[PBEsol] La2Pd3AuAs4 (P-4m2, tetragonal), V(La) (q = 0) center, 30-atom cell, from the pure elements: E_f = 4.40 eV
[HSE06] monoclinic Y2O3 (C2/m), (001) surface, 14.0 Å film: surface energy γ = 2.37 J/m2; vs measured: Y2O3 (monoclinic, C2/m): mean surface energy = 2.78 J/m² (surface enthalpy)
[r2SCAN] In2Ga3As3Sb2 (Cm, monoclinic), Ge(As) center (site 1 of 3), 1 in 9: unit-cell edge length a = 14.15 Å, lattice constant b = 4.207 Å, unit-cell edge length c = 10.47 Å, average bond length at the dopant site (4 nearest neighbors) = 2.486 Å, volume change per atom = -0.390 %
[r2SCAN] Mg6VFeO8 (P4/mmm, tetragonal), v(Mg) (q = 0) center (site 3 of 3), 32-atom cell: average outward relaxation of the first-neighbor shell around the defect = 0.111 Å, maximum atomic displacement in the host lattice = 0.149 Å
[r2SCAN] CuTi2Sb3 (P-4m2, tetragonal), Ge(Sb) center (5-fold site), 1 in 12: substitution energy E_sub = 0.55 eV
[r2SCAN] ScSi2NbO8 (I-4, tetragonal), Bi(Si) center (site 2 of 2), 1 in 4: net magnetic moment of the simulation cell (spin only) = 1 μ_B, largest atomic spin magnetic moment = 0.141 μ_B
[rigid-ion Morse (force field)] BaCa2MgSnSiO8 (P3, trigonal) (remark: doubtful: the cell and its end members may not have kept one structure): excess enthalpy over a mechanical mixture of P-3 BaCa2MgSi2O8 and P-3 BaCa2MgSn2O8 = 23.79 meV per atom
[r2SCAN+rVV10] MgCd2Se3 (C2/m, monoclinic): calculated direct band gap = 0.499 eV